{"formula": "a single Ir adatom at an A step (with a square microfacet), with Al in every second site of its edge, of Ir(111)", "xc": "transition-state theory on RPBE with r2SCAN+rVV10's prefactor", "remark": "the same calculation in r2SCAN+rVV10 missed its lab check on barriers; the adatom is metastable, as it's lower once it enters or rearranges the surface; the added element's arrangement is assumed", "periphery-diffusion hopping rate per path along the foot of the step at 25 °C [s⁻¹]": 2.4e-09, "periphery-diffusion hopping rate per path along the foot of the step at 100 °C [s⁻¹]": 4e-05, "periphery-diffusion hopping rate per path along the foot of the step at 250 °C [s⁻¹]": 2.6, "periphery-diffusion hopping rate per path along the foot of the step at 400 °C [s⁻¹]": 1200}
{"formula": "single Rh adatom at an Cu-substituted B-type step of Rh(111), with every second edge atom replaced by Cu", "xc": "transition-state theory on PBEsol", "remark": "the same calculation in r2SCAN+rVV10 missed its lab check on barriers; the adatom is metastable, as it's lower once it enters or rearranges the surface; the added element's arrangement is assumed", "periphery-diffusion hopping rate per path along the foot of the step at 25 °C [s⁻¹]": 43, "periphery-diffusion hopping rate per path along the foot of the step at 100 °C [s⁻¹]": 5800, "periphery-diffusion hopping rate per path along the foot of the step at 250 °C [s⁻¹]": 1.6e+06, "periphery-diffusion hopping rate per path along the foot of the step at 400 °C [s⁻¹]": 3.5e+07}
{"formula": "a single Al adatom at an A step (with a square microfacet) of Cu(111)", "xc": "transition-state theory on r2SCAN+rVV10", "remark": "this method missed its lab check on barriers", "periphery-diffusion hopping rate per path along the foot of the step at 25 °C [s⁻¹]": 9.3e+06, "periphery-diffusion hopping rate per path along the foot of the step at 100 °C [s⁻¹]": 1.3e+08, "periphery-diffusion hopping rate per path along the foot of the step at 250 °C [s⁻¹]": 2.8e+09, "periphery-diffusion hopping rate per path along the foot of the step at 400 °C [s⁻¹]": 1.5e+10}
{"formula": "lone Ru adatom at a B step of Ru(0001) whose edge carries In in every third site, the step having a triangular microfacet", "xc": "transition-state theory on r2SCAN+rVV10 with PBEsol's prefactor", "remark": "this method missed its lab check on barriers; the adatom is metastable, as it's lower once it enters or rearranges the surface; the program warned about an electronic state; functionals disagree on its spin; the slab's magnetism may be an artefact; the added element's arrangement is assumed", "periphery-diffusion hopping rate per path along the foot of the step at 25 °C [s⁻¹]": 2.5e-08, "periphery-diffusion hopping rate per path along the foot of the step at 100 °C [s⁻¹]": 0.00024, "periphery-diffusion hopping rate per path along the foot of the step at 250 °C [s⁻¹]": 8.7, "periphery-diffusion hopping rate per path along the foot of the step at 400 °C [s⁻¹]": 2900}